Calculated properties

Compound; Symmetry; Case; Theory; Remark; Result
2H-WSe2; -; Bi replacing W (Bi_W), 1 of 8 replaced; PBE0; doubtful; "total spin magnetic moment of the cell 0.500 μB; largest on-site spin moment 0.157 μB"
ordered Cd0.5Hg0.5Te; P3m1; neutral Cd antisite on the Te site (Cd_Te) (next to 1 Cd and 3 Hg), 36-atom supercell; PBE0; doubtful; total spin magnetic moment of the cell 0.000 μB
Ge5 Si1; Cm; neutral Si vacancy (V_Si), 30-atom supercell; PBE; doubtful; "total spin magnetic moment of the cell 0.182 μB; largest on-site spin moment 0.020 μB"
Ge2 Sc2 Te5; P-3m1; neutral Te antisite on the Ge site (Te_Ge), 36-atom supercell; LDA; doubtful: the moment doesn't fit the electron count, so bands are partly filled on this k-mesh; "total spin magnetic moment of the cell 1.357 μB; largest on-site spin moment 0.450 μB"
Al1 B1 N2; P3m1; neutral H interstitial (H_i), 36-atom simulation cell, -1% equibiaxial strain parallel to (0001); PBEsol; -; "total spin magnetic moment of the cell 1 μB; largest on-site spin moment 0.268 μB"
ordered Si1.5Ge1.5N4; Pm; neutral N vacancy (V_N) (site 7 of 8), 28-atom supercell; PBEsol; doubtful; "total spin magnetic moment of the cell 0.333 μB; largest on-site spin moment 0.129 μB"
CuPt-ordered Ga0.5Al0.5As; -; neutral Ga antisite on the As site (Ga_As) (next to 1 Al and 3 Ga), 64-atom supercell; HSE06@PBE; -; "total spin magnetic moment of the cell 1.999 μB; largest on-site spin moment 0.178 μB"
ordered Sn0.25Ge0.25Si0.5O2; Cmm2; In replacing Si (In_Si) (site 1 of 2), 1 of 4 replaced; r²SCAN0; doubtful; "total spin magnetic moment of the cell 0.500 μB; largest on-site spin moment 0.185 μB"